| Crystal | Case | Theory | Remark | Result |
|---|---|---|---|---|
| Ca and Ti co-doped wurtzite AlN (8.33% and 8.33% of cation sites, respectively) | (0001) film at -1% biaxial strain, one quasi-random Al40Ca4Ti4N48 cell, uniform polarization reversal through the layered hexagonal structure | r2SCAN+rVV10 | - | volume per cation site at the transition state 19.43 Å3; c/a (TS) 1.438; computed VBM–CBM gap (at the transition state) 1.33 eV |
| clean GaAs(111)B-2×2 | reaction H2S(g) → SH* + H* (dissociative adsorption) at two atoms of one trimer (bare As and bare As), 1.66 nm² cell | r2SCAN+rVV10 | other bonds change too | r(S-As), bond formed, in the product geometry 2.31 Å; r(H-As), bond formed, in the product geometry 1.51 Å |